Calculated properties

gas-phase dissociative ionization e⁻ + Ni(NMe2) → Ni⁺ + NMe2 + 2 e⁻; ωB97M-V//ωB97X-D3(BJ) (remark: not checked against measurements; the double hybrid and the other functionals disagree); thermodynamic threshold (T = 0 K) 9.75 eV
baddeleyite-type hafnia, Sn_Hf–V_O, on the O site with 3 Hf neighbours at a mean 2.08 Å, net spin 1 μB at charge +1 and 0 μB at charge 0; HISS + one-dimensional multiphonon theory with HSE06 coupling (remark: one charge is never the lowest (negative U); other routes probably dominate; such values missed their lab check badly, and real capture can be far faster); direct nonradiative multiphonon electron capture cross section at T = 300 K, initial charge state +1 8e-20 cm²
amorphous In-Ga-Zn-O (In:Ga:Zn = 1:2:1), O atom (bonded to 3 Ga at 1.88 to 1.98 Å), defect-free, quenched sample 1; r2SCAN with semicore states (remark: such values missed their lab check; a learned potential made the glass); C_Q(¹⁷O) 5.01 MHz
gas-phase reaction MoO2Br2 + Si(OSiH3)3 → MoO2Br + SiBr(OSiH3)3, second reactant: a molecular model of an E′ centre, which is a threefold Si with an unpaired electron; surface modeled: silica; ωB97X-D3(BJ) (remark: the pair has a much lower bound form, so the molecule may stay on the site instead); entropy of reaction at 298 K and 1 bar -1.5 J/(mol K); vibrational zero-point term in Δ_rH 1.9 kJ/mol
3C-silicon carbide in F-43m, no. 216, Al_C defect; G0W0@r2SCAN + r2SCAN relaxation energies (remark: a charge may not be stable; an unsure finite-size correction; not converged with the cell's size; not checked against measurements); (5+/4+) level relative to the valence band maximum 0.06 eV
GaAl7N8 in Cm, Zn on Al's site, an ordered alloy, on the 2a site with 4 N neighbours at a mean 1.90 Å; HSE (remark: the host's gap may be too narrow; not checked against measurements); (0/-) level relative to the valence band maximum 0.82 eV; (0/-) level's depth below the conduction band minimum 4.41 eV
free pair of neutral silver and indium atoms, lowest electronic state found, classical scattering by the repulsive part of the potential, by centre-of-mass energy; scalar-relativistic Hartree-Fock (remark: not checked against measurements); transport cross-section σ_tr at E = 100 eV 5.45 Å²; transport cross-section σ_tr at E = 300 eV 3.51 Å²; transport cross-section σ_tr at E = 1000 eV 1.95 Å²; transport cross-section σ_tr at E = 3000 eV 1.07 Å²
reaction H2* + Cl* → HCl* + H* on Rh(111) precovered with 6.0 I per nm², 1.01 nm² cell; optB88-vdW//rev-vdW-DF2 (remark: not checked against measurements); Δ_rE for separately adsorbed species 0.30 eV